Computed values

At the r2SCAN + spin-orbit coupling level, rubidium hexahydroxostannate in R-3 shows a r2SCAN gap with the coupling of 4.50 eV.
At the r2SCAN + spin-orbit coupling level, bismuth titanium oxide (Bi2TiO5) in Cmcm shows a r2SCAN gap with the coupling of 1.96 eV.